DFT results

According to PBEsol, orthorhombic Co6GeSi5 (Pmm2) (-2.25% uniaxial deformation along [001]) has a d_max from Ge to its first coordination shell of 2.748 Å and a ⟨ε⊥⟩ of 0.638 %. At the PBE level, monoclinic Ge2Bi2Te5 (Cm) (ε_biax = +0.8% in the (001) plane) shows a d_max from Ge to its first coordination shell of 3.423 Å and a strain perpendicular to the (001) plane of -0.305 %. At the LDA level, orthorhombic ordered Si0.5Ge0.5 (Pmm2) (ε_biax = -1.5% in the (001) plane) shows a d_max from Ge to its first coordination shell of 2.415 Å and a strain perpendicular to the (001) plane of 1.205 %. At the PBEsol level, orthorhombic ordered Ge0.25Si0.75O2 (Pmmm) (-0.5% uniaxial deformation along [001]) shows a d_max from Ge to its first coordination shell of 1.881 Å and a ⟨ε⊥⟩ of 0.049 %. According to PBE, MnP-type PdGe (Pnma) has a d_max from Ge to its first coordination shell of 2.982 Å. At the r2SCAN level, GeSi7 (C2/m) (-0.75% biaxial strain in the (010) plane) shows a d_max from Ge to its first coordination shell of 2.384 Å and a strain perpendicular to the (010) plane of 0.363 %. At the PBE level, monoclinic ordered NiSi0.25Ge0.75 (Pm) (ε_biax = +3% in the (001) plane) shows a d_max from Ge to its first coordination shell of 2.933 Å and a strain perpendicular to the (001) plane of -3.324 %. At the PBEsol level, perovskite MgGeO3 (Pnma) (+1.5% uniaxial strain along [001]) shows a d_max from Ge to its first coordination shell of 1.927 Å and a ⟨ε⊥⟩ of -0.336 %. According to PBEsol, monoclinic SnGe4SiN8 (Pm) (-2.4% uniaxial deformation along [100]) has a d_max from Ge to its first coordination shell of 1.894 Å and a ⟨ε⊥⟩ of 0.623 %. At the PBE level, orthorhombic ordered Sn0.25Ge0.75O2 (Pmmm) (ε_biax = +1.5% in the (001) plane) shows a d_max from Ge to its first coordination shell of 2.026 Å and a strain perpendicular to the (001) plane of -0.374 %. At the PBE level, triclinic HfGeZr2O8 (P1) shows a d_max from Ge to its first coordination shell of 1.940 Å. At the PBE level, monoclinic ordered Ge0.5Si0.5O2 (C2) (ε_biax = -3.6% in the (001) plane) shows a d_max from Ge to its first coordination shell of 1.759 Å and a strain perpendicular to the (001) plane of 0.928 %. According to PBEsol, orthorhombic ordered Ge0.75Si0.25O2 (Cmmm) (ε_biax = +3% in the (001) plane) has a d_max from Ge to its first coordination shell of 1.998 Å and a strain perpendicular to the (001) plane of -1.592 %. According to r2SCAN, orthorhombic VGeSi (Fdd2) (+0.75% uniaxial deformation along [100]) has a d_max from Ge to its first coordination shell of 2.796 Å and a ⟨ε⊥⟩ of -0.137 %. At the PBEsol level, GeS (R3m) (-1% uniaxial strain along [0001]) (remark: doubtful) shows a d_max from Ge to its first coordination shell of 2.804 Å.